Computed values

Crystal	Symmetry	Case	Functional	Computed band-gap energy [eV]	observed
Sb2S3	P21/c	sheet, 2 layers	HSE06+D3	2.65	bulk Sb2S3 (orthorhombic, Pnma): band gap = 1.72 eV (298 K, direct)
PbCsIBr$_2$	Cmc2$_1$, No. 36	-	revM11	8.22	-